Mn2Ge (P63/mmc, hexagonal) (at 600 K) was studied in DFT (r2SCAN), where its cubic forces at classical thermal displacements percent of harmonic equals 27, its four phonon percent of heat carrying phonons scattering equals 15 and its tunnelling percent of conductivity equals 11.
MnHfSe4 (P2/m) (at 600 K) was studied in r2SCAN+rVV10, where its cubic forces at classical thermal displacements percent of harmonic equals 27, its four phonon percent of heat carrying phonons scattering equals 13 and its tunnelling percent of conductivity equals 5.